DFT results

Q: What does HSE06 give for an O interstitial near the Al2O3/GaN(0001) interface (5.1 Å into the amorphous Al2O3 from interface 2, the N face, (000-1), of GaN against Al2O3, bonded to 2 Al + 1 O at charge 0, bonded to 3 Al at charge -2) (remark: one site in one model; shallow levels aren't counted)?
A: The stable charge with the Fermi level at the VBM of GaN is 0.00 e and the stable charge with the Fermi level at the CBM of GaN is -2 e.

Task: estimate the r2SCAN result for a V_O–H complex near the SiO2/polar GaN interface (1.4 Å into the amorphous SiO2 from interface 2, the N face, (000-1), of GaN against SiO2) (remark: one site in one model; shallow levels aren't counted; the passivant doesn't stay bonded at the defect; a nearby site is lower; a lower state of another sort isn't counted; includes a wider rearrangement of the stack).
Answer: stable charge with the Fermi level at the VBM of GaN 3 e and stable charge with the Fermi level at the CBM of GaN 1 e

Task: estimate the r2SCAN result for an N vacancy with added H near the interface of Si3N4 on the polar faces of GaN (1.5 Å into the amorphous Si3N4 from interface 1, the Ga face, (0001), of GaN against Si3N4) (remark: one site in one model; shallow levels aren't counted; the passivant doesn't stay bonded at the defect; the defect moves or rebonds away from this site).
Answer: stable charge with the Fermi level at the VBM of GaN 2 e and stable charge with the Fermi level at the CBM of GaN 0.00 e